DFT results

tetragonal La$_{3}$BiO$_{2}$ (lanthanum bismuth oxide) (I4/mmm, No. 139) by r2SCAN meta-GGA -> hyperbolic window width ΔE 0.00 eV, chroma 16, L* value 59, colour coordinate a* -4, yellowness (b*) -16, minimum ħω_p over polarizations 2.42 eV
hexagonal Sc$_{4}$Sb$_{3}$Te (P6$_{3}$/mmc, No. 194) by r2SCAN+rVV10 -> hyperbolic window width ΔE 0.00 eV, chroma 3, L* value 70.8, colour coordinate a* -3, yellowness (b*) 2, minimum ħω_p over polarizations 2.17 eV
In3Se2 (R-3m) by r2SCAN+rVV10 -> hyperbolic window width ΔE 0.00 eV, chroma 16, L* value 55, colour coordinate a* -9, yellowness (b*) -13, minimum ħω_p over polarizations 3.62 eV
orthorhombic CaNiGe$_{2}$ (calcium nickel germanide) (Cmcm, No. 63) by r2SCAN meta-GGA -> hyperbolic window width ΔE 0.00 eV, chroma 6, L* value 70, colour coordinate a* 5, yellowness (b*) 4, minimum ħω_p over polarizations 3.98 eV
trigonal BiIn$_{2}$Te$_{3}$ (bismuth indium telluride) (P$\bar{3}$m1, No. 164) by r2SCAN+rVV10 -> hyperbolic window width ΔE 0.00 eV, chroma 4, L* value 86, colour coordinate a* 1, yellowness (b*) 4, minimum ħω_p over polarizations 4.22 eV
hexagonal Ta$_{2}$CrB$_{6}$ (tantalum chromium boride) (P6/mmm, No. 191) by r2SCAN meta-GGA -> hyperbolic window width ΔE 0.00 eV, chroma 5, L* value 81, colour coordinate a* 1, yellowness (b*) 4, minimum ħω_p over polarizations 5.22 eV
monoclinic SrBiSb (strontium bismuth antimonide) (P2$_{1}$/m, No. 11) by r2SCAN+rVV10 -> hyperbolic window width ΔE 0.00 eV, chroma 4, L* value 78, colour coordinate a* 2, yellowness (b*) 4, minimum ħω_p over polarizations 0.88 eV
hexagonal Ta-Al compound TaAl$_{5}$ (P6$_{3}$22, No. 182) by r2SCAN meta-GGA -> hyperbolic window width ΔE 0.00 eV, chroma 2, L* value 80, colour coordinate a* -1, yellowness (b*) -2, minimum ħω_p over polarizations 3.73 eV
orthorhombic TaNi$_{2}$Te$_{2}$ (tantalum nickel telluride) (Pnma, No. 62) by r2SCAN meta-GGA -> hyperbolic window width ΔE 0.08 eV, chroma 2, L* value 74, colour coordinate a* 1, yellowness (b*) 2, minimum ħω_p over polarizations 0.55 eV
cubic In$_{4}$BiAs$_{3}$ (indium bismuth arsenide) (P$\bar{4}$3m, No. 215) by r2SCAN+rVV10 -> hyperbolic window width ΔE 0.00 eV, chroma 0.0, L* value 68, colour coordinate a* 0.00, yellowness (b*) 0.0, integrated solar absorptance A$_{sol}$ of an optically flat surface 62 %
monoclinic Hg$_{2}$Ge$_{2}$As$_{3}$P (C2, No. 5) by r2SCAN+rVV10 -> hyperbolic window width ΔE 0.00 eV, chroma 6, L* value 69, colour coordinate a* 6, yellowness (b*) -2, integrated solar absorptance A$_{sol}$ of an optically flat surface 57 %
Ca2ZnGa3 (P-6m2) by r2SCAN meta-GGA -> hyperbolic window width ΔE 0.00 eV, chroma 16, L* value 84.3, colour coordinate a* -6, yellowness (b*) 14, minimum ħω_p over polarizations 4.17 eV
orthorhombic HoIrSi$_{2}$ (holmium iridium silicide) (Cmcm, No. 63) by r2SCAN meta-GGA -> hyperbolic window width ΔE 0.00 eV, chroma 13, L* value 79.1, colour coordinate a* -4, yellowness (b*) 12, minimum ħω_p over polarizations 2.95 eV
Th2Cu2Sn (Cmmm) by r2SCAN+rVV10 -> hyperbolic window width ΔE 0.00 eV, chroma 2, L* value 81.9, colour coordinate a* 1, yellowness (b*) 1, minimum ħω_p over polarizations 3.26 eV
orthorhombic ZrGe$_{2}$ (zirconium germanide) (Cmcm, No. 63) by r2SCAN meta-GGA -> hyperbolic window width ΔE 0.00 eV, chroma 2, L* value 79, colour coordinate a* 1, yellowness (b*) 1, minimum ħω_p over polarizations 2.14 eV
cubic In$_{3}$Si$_{23}$ (indium silicide) (Pm$\bar{3}$n, No. 223) by r2SCAN meta-GGA -> hyperbolic window width ΔE 0.00 eV, chroma 7, L* value 75.4, colour coordinate a* -3, yellowness (b*) -7, minimum ħω_p over polarizations 2.32 eV